WRh [Pmma]; r²SCAN+SOC; volume per atom 15 Å3/atom
In2Ga2Al3Sb7 [R3m]; PET-MAD-S 1.6 (machine-learned potential); isotropic shear modulus μ (Hill approximation) 24.63 GPa; aggregate Young's modulus Y (VRH) 62.91 GPa; elastic constant C<sub>11</sub> 83.83 GPa; elastic constant C<sub>12</sub> 30.55 GPa; elastic constant C<sub>13</sub> 25.55 GPa; elastic constant C<sub>33</sub> 92.71 GPa